First-principles data

At the transition-state theory on ωB97M-V//PBE0-D3(BJ) level, the gas-phase reaction Se(OMe)2 + H2O → Se(OH)(OMe) + MeOH (remark: not checked against measurements; the barrier from the reactants' complex may be much higher) shows a log10 of the rate per molecule in s⁻¹ at a co-reactant partial pressure of 100 Pa and 200 °C of -10.7, a log10 of the rate per molecule in s⁻¹ at a co-reactant partial pressure of 100 Pa and 300 °C of -8.4 and a log10 of the rate per molecule in s⁻¹ at a co-reactant partial pressure of 100 Pa and 400 °C of -6.8. According to DD-PBE0, O interstitial in amorphous In-Zn-O (In:Zn = 2:1) (EF − E_CBM = 0, Δμ = 0 with respect to ½O2) (remark: a learned potential made the glass; not checked against measurements, and a related check on crystals missed) has a formation energy spread (1σ) over sites at charge 0 of 0.21 eV and a formation energy spread (1σ) over sites at charge -2 of 0.22 eV. At the PBEsol on r²SCAN+rVV10 geometries level, rutile TiO2 with 1 Ga for Ti and 1 Cl for O in 8 formula units (lowest arrangement found, stress-free, space group Cm, the ideal rutile cell's axes a ≤ b) (remark: this method missed its lab check) shows an ε∞,aa of 6.30, a clamped-ion permittivity along the b axis of 6.30 and a c-axis electronic dielectric constant of 7.46. According to optB88-vdW//rev-vdW-DF2, *CNH2 → *NH2 + *C on RhSi(011) (MnP type, Si-terminated, cell axes b < a < c) (remark: the same calculation in rev-vdW-DF2 missed its lab check) has an activation energy (Ea) relative to the adsorbed reactant state of 1.39 eV. At the optB88-vdW//rev-vdW-DF2 level, Nb3Cl8 (triniobium octachloride) (P-3m1, trigonal) (remark: not checked against measurements; open d shells are described poorly without a U) shows an enthalpy of formation at 298 K from solid Nb and Cl2 gas at 1 bar (harmonic approximation) of -1.550 eV per atom. At the r²SCAN+rVV10//rev-vdW-DF2 level, the reaction HCl* → Cl* + H* on Al/Ni-terminated NiAl(110) precovered with 8.5 O per nm² (0.94 nm² surface supercell) (remark: not checked against measurements; the surface itself rearranges; the layer rearranges into a higher form than its reference, and a lower one may exist) shows a reaction energy with each species adsorbed separately of -0.56 eV. At the ωB97M-V//r²SCAN+rVV10 level, HF adsorbed on Si(111), with one H on each top Si atom (coverage 0.87 per nm², intact) (remark: not checked against measurements) shows an E_ads (negative for stable adsorption) of -0.11 eV. According to rev-vdW-DF2, CH2C(C)CH adsorbed on the (100) facet of RuAl with Al as the terminating layer has a Bader charge on the adsorbate (net) of -3.05 e, a ΔWF on adsorption, 1.07 nm² per adsorbate of 0.38 eV and a highest-frequency harmonic mode of the adsorbate of 3070 cm⁻¹. According to PBE0-D3(BJ) on r²SCAN+rVV10 geometries, the reaction Si-N + H2 → Si-H + H-N of one molecule with one Si-N bond in hydrogenated amorphous silicon carbonitride (a-SiCN:H, 39 at.% H, Si36N22C28H54 cell) (for one 1.79 Å bond between the attacked Si (bound to 1 N, 3 C) and the leaving N (bound to 3 Si, at 106° and 115° to the bond), selected for a low-energy transition state) (remark: the glass is a bond-switching model; the highest of 2 saddles) has a calculated Eg(Γ) at the transition state of 5.02 eV. At the RPBE level, the Σ93 (825)[11-2] symmetric tilt grain boundary in fcc Ir (remark: not checked against measurements) shows a W_sep (work of separation) of 3.71 J m-2. According to r²SCAN, the coincidence interface of NiAl(110) with Al-terminated α-Al2O3(0001) (matched at 8:5 surface cells, rotated by 0°, Al2O3 strained by -1.8% and -3.7%) (remark: this method missed its lab check; an idealized interface; the partner is strained, as a thick film wouldn't be; a lower structure may exist; the conductor's atoms have changed the termination; the work of separation splits a layer arbitrarily) has a W_sep, each face keeping its interfacial atoms of 2.88 J m-2. At the r²SCAN level, an O atom (bonded to 1 In, 1 Ga and 1 Zn; 3.67 Å from the defect) at interstitial H (charge -1; as H on metal; nearest metals Zn at 1.7 Å, Zn at 1.8 Å, Ga at 3.0 Å, Ga at 3.0 Å and Zn at 3.2 Å) in amorphous InGaZnO4 (remark: not checked against measurements; a learned potential made the glass; usually not the lowest form at this charge; without the cell's charged background, about 0.2 eV higher per unit of positive charge; with the core hole its sign may differ) shows an initial-state O 1s binding energy relative to the average for oxygen in the defect-free film of 0.15 eV and an initial-state O 1s core-level binding energy shift relative to the same atom in the defect-free structure of 0.06 eV.